First-principles data

With PBEsol, we obtain for rock salt SrTe (Fm3̄m) a volume of 36.2 Å³ per atom.